First-principles data

formula & system & method & remark & result \\
\hline
aqueous GaF$_2$(H$_2$O)-OGa(OH)$_2$(H$_2$O) + H$_3$PO$_4$ reaction (Ga–O cleavage, Ga$_2$O$_3$ cluster model) & 1 M etchant, 3 more waters treated explicitly, bond from the metal to the incoming group forms first & PBE0-D3(BJ)/SMD//B3LYP-D4 & this method missed its lab check; the metal has fewer neighbors than in many solids, so may react far more easily than its film; the metal may hold too few waters; ωB97M-V's barriers on metals are below measured ones; forms with a further bridge, which can be much lower, were left out & largest free energy barrier at 25 °C measured from the reactants or any preceding minimum 36.3 kJ mol⁻¹; lg(k/s⁻¹) per bond from Eyring theory at 25 °C and c(etchant) = 1 mol/L 6.4 \\
aqueous cleavage of the Si-O bond of Si(CH2SiH3)(OH)2-OSiH3 (a cluster model of a low-k film or a silane's monolayer) by HF2⁻ & 3 extra explicit H2O, [etchant] = 1 M, associative alternative to the lowest pathway found & LC-ωPBE-D3(BJ)/SMD//B3LYP-D4 & this method missed its lab check & largest free energy barrier at 25 °C measured from the reactants or any preceding minimum 86.8 kJ mol⁻¹ \\
the aqueous cleavage of the Si-O bond of Si(OH)3-OSiH3 (a cluster model of SiO2) by water & 3 further explicit waters, in pure water, an alternative to the lowest path found, associative path & DLPNO-CCSD(T)/CBS//B3LYP-D4 plus ωB97M-V/SMD solvation & this method missed its lab check & largest free energy barrier at 25 °C measured from the reactants or any preceding minimum 95.3 kJ mol⁻¹ \\
aqueous cleavage of the Ge-H bond of GeH(GeH3)2-H (a cluster model of germanium) by HF with acetic acid & 3 additional explicit water molecules, 1 M preassociated etchant, direct pathway without adduct formation & LC-ωPBE-D3(BJ)/SMD//B3LYP-D4 & this method missed its lab check; ωB97M-V's barriers for Ge and SiGe are far above those from measured etch rates & largest free energy barrier at 25 °C measured from the reactants or any preceding minimum 136.1 kJ mol⁻¹; per-bond log10 TST rate (rate in s⁻¹) for 1 M preassociated etchant at T = 25 °C -11.0 \\
the aqueous cleavage of the Si-Si bond of Si(SiH3)(OH)2-SiH3 (a cluster model of silicon) by F⁻ & 3 further explicit waters, etchant at 1 mol/L, associative path & ωB97M-V/SMD//B3LYP-D4 & this method missed its lab check & largest free energy barrier at 25 °C measured from the reactants or any preceding minimum 42.4 kJ mol⁻¹; lg(k/s⁻¹) per bond from Eyring theory at 25 °C and c(etchant) = 1 mol/L 5.4; common logarithm of the per-bond second-order rate constant k$_2$ in L mol⁻¹ s⁻¹ (Eyring theory, 25 °C, infinite dilution) 5.4 \\
Si–N bond cleavage by HF together with H$_3$O⁺ in the silicon nitride cluster model Si(NH$_2$)$_2$F-NHSiH$_3$ in aqueous solution & associative alternative to the most favorable pathway found, 1 M etchant as a preformed complex, 3 added explicit waters & PBE0-D3(BJ)/SMD//B3LYP-D4 & this method missed its lab check; ωB97M-V's Si-N barriers are far below those from measured etch rates & largest free energy barrier at 25 °C measured from the reactants or any preceding minimum 30.0 kJ mol⁻¹ \\
Si–N bond cleavage by aqueous HF$_2$⁻ in the silicon nitride cluster model Si(NHSiH$_3$)$_2$(NH$_2$)-NHSiH$_3$ & 3 extra explicit H2O, [etchant] = 1 M, associative pathway & ωB97M-V/C-PCM//B3LYP-D4 & this method missed its lab check; probably overstates the barrier, as another protonated group would leave first; ωB97M-V's Si-N barriers are far below those from measured etch rates & largest free energy barrier at 25 °C measured from the reactants or any preceding minimum 74.8 kJ mol⁻¹; lg(k/s⁻¹) per bond from Eyring theory at 25 °C and c(etchant) = 1 mol/L -0.3 \\
aqueous etch step in which H2O, aided by ethylenediamine (en), breaks the Si-O bond of the SiO$_2$ model cluster Si(OSiH$_3$)F$_2$-OSiH$_3$ & 3 extra explicit H2O, [etchant] = 1 M, associative alternative to the lowest pathway found & PBE0-D3(BJ)/SMD//B3LYP-D4 & this method missed its lab check & largest free energy barrier at 25 °C measured from the reactants or any preceding minimum 42.5 kJ mol⁻¹ \\
water attack on Ge(OH)$_3$-Cl with Ge–Cl bond rupture in aqueous media & model with 3 extra explicit waters, reacting associatively in pure water & r²SCAN-D4/SMD//B3LYP-D4 & this method missed its lab check & largest free energy barrier at 25 °C measured from the reactants or any preceding minimum 19.6 kJ mol⁻¹; log10 of the Eyring rate constant per bond (s⁻¹) in pure water at 25 °C 9.4 \\
Ge-Ge bond cleavage in Ge(GeH$_3$)F$_2$-GeH$_3$ (a cluster model of germanium) by HF$_2$⁻ in aqueous solution & 3 extra explicit H2O, [etchant] = 1 M, associative alternative to the lowest pathway found & ωB97M-V/C-PCM//B3LYP-D4 & this method missed its lab check; rough, as a constrained structure stands in for a saddle; ωB97M-V's barriers for Ge and SiGe are far above those from measured etch rates & largest free energy barrier at 25 °C measured from the reactants or any preceding minimum 127.6 kJ mol⁻¹ \\
breaking of the Sn-O bond in a cluster model of SnO$_2$, Sn(OH)$_3$-OSn(OH)$_3$, on reaction with F⁻ in the aqueous phase & 1 M etchant, 2 more waters treated explicitly, bond from the metal to the incoming group forms first & r²SCAN-D4/SMD//B3LYP-D4 & this method missed its lab check; the metal has fewer neighbors than in many solids, so may react far more easily than its film; the metal may hold too few waters; ωB97M-V's barriers on metals are below measured ones; forms with a further bridge, which can be much lower, were left out & largest free energy barrier at 25 °C measured from the reactants or any preceding minimum 44.4 kJ mol⁻¹; lg(k/s⁻¹) per bond from Eyring theory at 25 °C and c(etchant) = 1 mol/L 5.0 \\
the aqueous cleavage of the Si-O bond of Si(OH)3-OSiH3 (a cluster model of SiO2) by F⁻ & 6 further explicit waters, etchant at 1 mol/L, associative path & PBE0-D3(BJ)/SMD//B3LYP-D4 & this method missed its lab check & largest free energy barrier at 25 °C measured from the reactants or any preceding minimum 61.8 kJ mol⁻¹; lg(k/s⁻¹) per bond from Eyring theory at 25 °C and c(etchant) = 1 mol/L 2.0 \\
Si–C bond cleavage by HF in the low-k organosilicate cluster model SiF$_3$-CH$_3$ in aqueous solution & 6 extra explicit H2O, [etchant] = 1 M, associative alternative to the lowest pathway found & ωB97M-V/SMD//B3LYP-D4 & this method missed its lab check & largest free energy barrier at 25 °C measured from the reactants or any preceding minimum 144.9 kJ mol⁻¹ \\
splitting of the SiF-Si surface dimer at its Si-Si bond by OH⁻ dissolved in water, on a nine-atom Si(100) cage with added H termination that models silicon & 3 extra explicit H2O, [etchant] = 1 M, associative pathway & PBE0-D3(BJ)/SMD//B3LYP-D4 & this method missed its lab check & largest free energy barrier at 25 °C measured from the reactants or any preceding minimum 42.4 kJ mol⁻¹; lg(k/s⁻¹) per bond from Eyring theory at 25 °C and c(etchant) = 1 mol/L 5.4 \\
H$_3$PO$_4$-induced Si–O scission of Si(OSiH$_3$)$_2$(NH$_2$)-OSiH$_3$ (SiON cluster model) in water & 3 extra explicit H2O, [etchant] = 1 M, associative alternative to the lowest pathway found & LC-ωPBE-D3(BJ)/SMD//B3LYP-D4 & this method missed its lab check & largest free energy barrier at 25 °C measured from the reactants or any preceding minimum 57.6 kJ mol⁻¹ \\
aqueous cleavage of the Si-N bond of Si(NH2)3-NH2 (a cluster model of silicon nitride) by water (helped by acetic acid) & 3 extra explicit H2O, [etchant] = 1 M, associative alternative to the lowest pathway found & ωB97M-V/C-PCM//B3LYP-D4 & this method missed its lab check; ωB97M-V's Si-N barriers are far below those from measured etch rates & largest free energy barrier at 25 °C measured from the reactants or any preceding minimum 47.9 kJ mol⁻¹ \\